Computed values

Pb8Sn2Se3S3Te4 (#38) by MACE-MPA-0 (machine-learned potential) (remark: doubtful: the cell and its end members may not have kept one structure) => energy of mixing from Pb4SnSe3Te2 and Pb4SnS3Te2 in the I4mm structure 1.279 meV/atom